Calculated properties

| Compound | Symmetry | Case | Method | Remark | Result | experiment |
|---|---|---|---|---|---|---|
| Na6SbBi | P-6m2 | neutral O_i, 24-atom host supercell, chemical potentials taken from the elemental phases | MACE-MPA-0 (machine-learned potential) | - | formation energy E_f -2.63 eV | - |
| W2Se3Te | C2/m | sheet, 1 layer | vdW-DF-cx | doubtful: it includes the strain energy of another functional's geometry | heat of formation -0.27 eV per atom | - |
| Al3GaSb4 | P-43m | - | SevenNet-l3i5 (machine-learned potential) | - | heat of formation -0.16 eV per atom | - |
| hcp Li | P63/mmc | - | PBE | doubtful: the k-mesh, or the interpolation on it, may be too coarse | unit cell dimension a 3.036 angstrom; c 5.086 angstrom | a = 3.111 Å (alpha, hcp (Mg type), below 72 K) |
| WTaSTe3 | Pm | - | PBEsol | - | calculated VBM–CBM gap 0.00 eV | - |
| In4Ga2P3As3 | Cm | - | r2SCAN | - | heat of formation -0.40 eV per atom | - |
| HfZr2TiO8 | Pm | neutral Zr vacancy (site 1 of 2), 24-atom cell | PBE | - | net spin magnetization integrated over the cell 4 μ_B; highest spin magnetic moment among all atomic sites 0.872 μ_B | - |
| Sb4Se3SI4 | Pm | - | PBE+D3(BJ) | - | heat of formation -0.49 eV per atom | - |